First-principles data

Within a photovoltaic cell's simulation (drift-diffusion, with HSE06's gap and AMSET on r2SCAN's bands), Ge2SeS (Pmc21) is found to have a fill factor under solar illumination of 76 % and an open-circuit voltage under solar illumination of 0.77 V.